Calculated properties

Within r²SCAN on r²SCAN+rVV10 geometries, a freestanding (010)-oriented Hf₀.₅Zr₀.₅O₂ thin film 3 cation layers thick, cut from the ferroelectric orthorhombic Pca2_1 phase (P ∥ c, alternating Hf/Zr planes, unpassivated) (remark: not checked against measurements; it may have no barrier to the lower form; only metastable) is found to have an absolute value of the vacuum-level discontinuity across the film of 0.21 eV.